Simulation summary

cubic GaAs, (N$_{As}$–Sn$_{Ga}$) defect complex, lowest-energy structure taken separately for each charge by HSE06 → transition level above the valence band top at a hydrostatic volume change of -1.5% (0/-1) 1.126 eV, transition level above the valence band top at a hydrostatic volume change of +1.5% (0/-1) 1.070 eV, transition level above the valence band top at -2% biaxial strain in the (001) plane in the most favourable orientation (0/-1) 1.037 eV, transition level above the valence band top at +2% biaxial strain in the (001) plane in the most favourable orientation (0/-1) 0.903 eV, transition level above the valence band top at -1% strain under uniaxial stress along [110] in the most favourable orientation (0/-1) 1.019 eV, transition level above the valence band top at +1% strain under uniaxial stress along [110] in the most favourable orientation (0/-1) 1.021 eV
gaseous C2F5Br, name: bromopentafluoroethane by binary-encounter-Bethe (BEB) theory on G0W0 levels//ωB97X-D3(BJ) (remark: not checked against measurements) → electron energy at the peak of the ionization cross section 102 eV
H$_2$SO$_5$-mediated Si–Si oxidation in water at the SiH(OH)-Si edge unit of a Si(100) cluster model (ten-atom Si cage, dangling bonds saturated with hydrogen), 3 further explicit waters, etchant at 1 mol/L, its parts already together, a second alternative to the lowest path found, multistep oxidation by PBE0-D3(BJ)/SMD//B3LYP-D4 (remark: this method missed its lab check) → Gibbs energy barrier at 25 °C (largest rise from the reactants or any minimum reached first) 100.5 kJ/mol
aqueous deprotonation with ligand loss [Cd(C$_6$H$_5$O$_2$)(H$_2$O)$_4$]⁺ → [Cd(C$_6$H$_4$O$_2$)(H$_2$O)$_3$] + H$_2$O + H⁺, ligand, in any protonation state: catecholate by r2SCAN-D4/SMD//B3LYP-D4 with 12 explicit outer waters (remark: the same calculation in ωB97M-V/SMD missed its lab check; the method's mean absolute error on like measurements is 2.6 log units) → pKa at 25 °C 4.4
MgO (Fm-3m), S on O's site, charge +3, spin 1/2, about C1 symmetry, nucleus: O with 6 Mg at 2.08 to 2.17 Å, 3.35 Å from the atom with the most spin by HSE06 (remark: this charge is never the stable one) → isotropic ¹⁷O hyperfine coupling a -1.44 MHz, axial ¹⁷O hyperfine coupling b (A∥ = a + 2b) -2.78 MHz, net spin on the atom (in its Voronoi cell) 0.015 electrons, net p spin on the atom (in its PAW sphere) 0.014 electrons
initially bare cubic TaN(100), then modified (added O: 7.8 per nm²), recoil ejection of O from the surface, outermost O atom with 2 O-Ta bonds to the surface, 11.1 eV recoil along the outward surface normal, 0.77 nm² cell, 0 K, single trajectory by r2SCAN molecular dynamics → gain in potential energy (at 4.75 fs) 1.35 eV, gain in potential energy (at 10.06 fs) 4.16 eV, gain in potential energy (at 15.41 fs) 6.34 eV, gain in potential energy (at 23.36 fs) 7.78 eV, gain in potential energy (at 32.78 fs) 8.41 eV, gain in potential energy (at 43.34 fs) 8.82 eV
α-Al$_2$O$_3$, (N$_{O}$–Zr$_{Al}$) defect complex, charge -1, spin 1/2, about C1 symmetry, nucleus: Zr with 1 N at 2.06 Å and 5 O at 2.07 to 2.22 Å, part of the defect and with the most spin by r2SCAN on HSE06 geometries (remark: hardly checked against measurements for such a metal; the orbital term is left out, and may be large; the isotropic part lacks core polarization; in a test radical the isotropic part was over 25% off the all-electron value) → axial ⁹¹Zr hyperfine coupling b (A∥ = a + 2b) 24.4 MHz
indium gallium oxide (amorphous, 2 In per 1 Ga), O atom (bonded to 3 In at 2.08 to 2.24 Å), defect-free, melt-quenched sample 4 by r2SCAN with semicore states (remark: such values missed their lab check; a learned potential made the glass) → quadrupole coupling C_Q of ¹⁷O 5.92 MHz
amorphous In-Ga-Zn oxide (In:Ga:Zn = 1:4:1), O atom (bonded to 1 In and 2 Ga; 3.29 Å from the defect) at an O vacancy holding one H (charge -1; as H on metal; the missing O was bonded to 2 Ga and 1 Zn; nearest metals Ga at 1.5 Å, Ga at 1.5 Å, Zn at 2.1 Å, Zn at 3.5 Å and Zn at 3.6 Å) by HSE06 on r2SCAN geometries (remark: such values missed their lab check; a learned potential made the glass; metals trap two of the electrons, and in HSE06 such forms are almost never as stable as charge +1) → quadrupole coupling C_Q of ¹⁷O 5.84 MHz
bare monoclinic HfO2(001), N atom (bonded to 3 Si) of intact adsorbed trisilylamine, coverage 0.95 per nm² by r2SCAN ΔSCF on r2SCAN+rVV10 geometries (remark: not checked against measurements; the surface is metastable, as it has a lower form; at best metastable, as a reacted form is lower; a bond of the surface opens) → core-level N 1s binding-energy shift (relative to N bonded to 3 Si in gaseous SiH3(NSi2H6)) -0.56 eV, initial-state part of the N 1s shift (relative to N bonded to 3 Si in gaseous SiH3(NSi2H6)) 0.59 eV, final-state (screening) part of the N 1s shift (relative to N bonded to 3 Si in gaseous SiH3(NSi2H6)) -1.15 eV
polar orthorhombic (Pca21) HfO$_2$ with Sc on 6.25% of the cation sites and compensating vacancies on 1.56% of the O sites, Hf$_{30}$Sc$_2$O$_{63}$ SQS (one configuration), (001) film strained biaxially by -1%, collective polarization reversal, o-t-o path by r2SCAN+rVV10 → mean travel of the anions relative to the cations 0.556 Å, effective charge of an anion over its travel -1.98 e
Ta (Im-3m, No. 229), Se_Ta at the (112) CTB, after shear displacement parallel to the boundary plane, starting from the ideal structure by r2SCAN (remark: not checked against measurements; the reference site may not be converged) → segregation energy (on the site nearest the fault plane, negative if bound) -0.224 eV, segregation energy (on the lowest site near the fault, negative if bound) -0.358 eV
formation of CH$_3$C(O)CHC(CH$_2$)O* + OH* from acac* + O* on the Ir(100) facet, acac: acetylacetonate by harmonic transition-state theory on optB88-vdW//rev-vdW-DF2 (remark: the same calculation in rev-vdW-DF2 missed its lab check on barriers) → log10 of the forward rate constant in s⁻¹ (200 °C, per site at unit coverages) 4.4, log10 of the forward rate constant in s⁻¹ (300 °C, per site at unit coverages) 5.8, log10 of the forward rate constant in s⁻¹ (400 °C, per site at unit coverages) 6.8, log10 of the backward rate constant in s⁻¹ (300 °C, per site at unit coverages) 2.5
gas-phase abstraction Hf(N(CH3)2)3Cp + H → Hf(CH3NCH2)(N(CH3)2)2Cp + H2 by transition-state theory with Eckart tunneling on PBE0-D3(BJ)//ωB97X-D3(BJ) (remark: not checked against measurements) → log10 of the rate constant in cm³ molecule⁻¹ s⁻¹ (100 °C, high-pressure limit) -10.4, log10 of the rate constant in cm³ molecule⁻¹ s⁻¹ (200 °C, high-pressure limit) -10.5, log10 of the rate constant in cm³ molecule⁻¹ s⁻¹ (300 °C, high-pressure limit) -10.5, log10 of the rate constant in cm³ molecule⁻¹ s⁻¹ (400 °C, high-pressure limit) -10.4
pristine Mo(110), band of the symmetric C-H stretch of CH3 bonded to three Mo (one mode per cell) at the reacting site before the step Me* + H* → CH4 (earlier: CH4 dissociates at a bond to H), lateral cell size 1.1 nm² by rev-vdW-DF2 → mean length of the stretching bonds 1.130 Å
Si(100)-(2×1), with one OH and one H on each dimer, and every OH on the same side of the row, Ti atom (bonded to 4 Br, and to O of the surface) of intact adsorbed TiBr4, coverage 0.85 per nm² by r2SCAN+rVV10 (remark: the surface is metastable, as it has a lower form) → shortest bond length Ti-Br 2.36 Å, longest bond length Ti-Br 2.40 Å, bond length Ti-O (to the surface) 2.17 Å, height above the adsorbate-free surface's top heavy atom 1.8 Å
antipolar orthorhombic (Pbca) HfO2 with Si on 3.12% of the cation sites and Sn on 3.12% of the cation sites, stress-free, one quasi-random Hf30SiSnO64 cell by r2SCAN+rVV10 → mean Bader charge of Si 3.27 e, mean Bader charge of Hf 2.73 e, mean Bader charge of Sn 2.61 e, mean Bader charge of O -1.37 e
amorphous In-Ga oxide (In:Ga = 1:2), Ga atom (bonded to 5 O; to 4 O without the defect; 2.66 Å from the defect) at interstitial H (charge +1; as a hydroxyl; nearest metals Ga at 2.3 Å, In at 2.6 Å, In at 2.6 Å, Ga at 2.7 Å and Ga at 2.7 Å) by LAK on r2SCAN geometries (remark: such values missed their lab check; a learned potential made the glass) → quadrupole coupling C_Q of ⁷¹Ga 15.3 MHz
deposition of MoSi$_2$(s) from Mo(PF$_3$)$_6$(g) and 8/3 SiH$_3$Cl(g) releasing 2/3 SiCl$_4$(g), 6 PF$_3$(g) and 4 H$_2$(g) by ωB97M(2) with measured sublimation enthalpies and rev-vdW-DF2's formation energy of the solid (remark: the same calculation in ωB97M-V missed its lab check) → reaction enthalpy at 298 K 1.11 eV
displacement of 3 H$_2$O from aqueous [Sc(H$_2$O)$_7$]³⁺ by one C$_6$H$_4$O$_2$²⁻ ion to form [Sc(C$_6$H$_4$O$_2$)(H$_2$O)$_4$]⁺, ligand, in any protonation state: catecholate by DLPNO-CCSD(T)/CBS//B3LYP-D4 plus ωB97M-V/SMD solvation with no outer waters (remark: the same calculation in ωB97M-V/SMD missed its lab check; the method's mean absolute error on like measurements is 9.5 log units) → log10 of the binding constant at 25 °C 39.6
bare Ru(10-10), ordered monolayer of the carboxylic acid C9H18O2 (R-COOH → RCOO* + ½ H2, R = octyl), 4.36 molecules per nm², 1 per cell by BEEF-vdW on rev-vdW-DF2 geometries (remark: this kind of calculation missed its lab check; such changes were mostly too negative) → change in work function on coating -1.21 eV
Mo3Al (Pm-3n), dissolved Zr, rich limits set by the pure elements or spontaneous vacancies, ignoring other compounds by r2SCAN (remark: this method missed its lab check; this route is in doubt) → equilibrium activation energy of diffusion by Mo vacancies, from its most stable site (Mo-rich) 6.70 eV, equilibrium activation energy of diffusion by Mo vacancies, from its most stable site (Al-rich) 6.36 eV
NiSi2 (Fm-3m), Au on Si's site by r2SCAN → Bader charge of Au -0.68 e, magnetic moment of Au 0 μB, relaxation volume 2.1 Å³, shortest Au-Ni distance 2.55 Å, shortest Au-Si distance 2.64 Å
amorphous InGaZnO_x (In/Ga/Zn molar ratio 1/2/1), O atom (bonded to 1 In and 2 Ga; 2.78 Å from the defect) at interstitial H (charge +1; as a hydroxyl; nearest metals Ga at 2.3 Å, Ga at 2.6 Å, In at 2.7 Å, Ga at 2.8 Å and In at 3.0 Å) by HSE06 on r2SCAN geometries (remark: such values missed their lab check; a learned potential made the glass) → quadrupole coupling C_Q of ¹⁷O 4.48 MHz